## conversion of adsorbed CHCHCHCCH and adsorbed oxygen into adsorbed CHCCHCHC and adsorbed OH on Ru(101̄1)
r²SCAN+rVV10//rev-vdW-DF2 results
remark: the same calculation in rev-vdW-DF2 missed its lab check
activation barrier from the separately adsorbed reactants: 1.25 eV

## reaction MoHCp(CO)3* + O* → MoH(CO)3* + cyclo[CH(O)CHCHCHCH]* on Mo(110)
rev-vdW-DF2 results
remark: this method missed its lab check; only an estimate, as no saddle converged
activation barrier from the separately adsorbed reactants: 3.03 eV